Simulation summary

crystal; symmetry; system; theory; remark; density of states at the Fermi level [states/(eV atom)]
NbSi2; P6222, no. 180; isolated [10-10] nanowire with a diameter of 0.97 nm, made, 42 atoms per unit cell, composition Nb14Si28; PBEsol on rescaled r²SCAN geometries; -; 0.400
TaN; Fm-3m, no. 225; isolated 3.08 nm thick (100) slab, thickness of 14 atomic planes; r²SCAN; partly reconstructed from the ideal cut; 0.397